formula; system; method; remark; intrinsic activation energy (relative to the adsorbed reactant) [eV]; reverse reaction barrier [eV]
amorphous SiO2 with 4.1 OH per nm²; etch step (*O)2Si(OH)2 + HF(g) → (*O)SiF(OH)2 + *OH (HF breaking the Si-O back bond), at a site where one Si atom starts bonded to O at 1.60, O at 1.63, O at 1.64, O at 1.64 Å, 1.45 nm² cell; rev-vdW-DF2//r2SCAN+rVV10; "r2SCAN+rVV10 missed its lab check on barriers; one patch of a glass that a learned potential made; one site of one small amorphous model; the surface is metastable, as it has a lower form"; 1.19; 0.92